formula  space group  system  theory  result  measured
6H-zinc sulfide  P6₃mc  P63mc configuration 2 prior to optimization  Stillinger-Weber (force field)  compression modulus 80 GPa  ZnS (zincblende, F-43m): bulk modulus 76 GPa
Cu2ZnTiS4  I-42m  -  HSEsol  theoretical Eg^dir 1.894 eV  -